Calculated properties

* baddeleyite-type hafnium(IV) oxide, Va_O–Nb_Hf, charge -1, spin 1, on the O site with 4 Hf at a mean 2.20 Å, about C1 symmetry, nucleus: Nb with 6 O at 2.12 to 2.26 Å, part of the defect and with the most spin: DD-PBE0 on HSE06 geometries (remark: transition-metal guests' couplings missed their lab check; the orbital term is left out, and may be large) axial part (A∥ − A_iso)/2 of the niobium-93 hyperfine tensor 24.4 MHz
* α-aluminum(III) oxide (space group R3̄c, rhombohedral), Nb_Al, charge +1, spin 1/2, about C1 symmetry, nucleus: Nb with 6 O at 1.90 to 2.09 Å, part of the defect and with the most spin: HSE (remark: transition-metal guests' couplings missed their lab check; the orbital term is left out, and may be large) axial part (A∥ − A_iso)/2 of the niobium-93 hyperfine tensor -113 MHz
* zinc-blende SiGe, Nb_Si, an ordered alloy, charge 0, spin 1/2, about D2d symmetry, nucleus: Nb with 4 Ge at 2.54 Å, part of the defect and with the most spin: DD-PBE0 on HSE06 geometries (remark: transition-metal guests' couplings missed their lab check; the orbital term is left out, and may be large) axial part (A∥ − A_iso)/2 of the niobium-93 hyperfine tensor -64.6 MHz